Simulation summary

Formula; Space group; System; Method; Lattice parameter along the a axis [Å]; Lattice constant c [Å]; Average nearest-neighbor distance at the 13-coordinate dopant site [Å]; Change in average atomic volume [%]
rhombohedral ordered CoGe0.25Si0.75; R3; Ni(Co) defect (next to 6 Co, 1 Ge and 6 Si), 25% Ni-doped; DFT (PBEsol); 6.267; 7.750; 2.544; 1.163